Simulation summary

Calculations on the point defect N$_{C}$ in a sheet of C (1 in 32) with PBEsol yield a ΔE$_{sub}$ of 0.54 eV.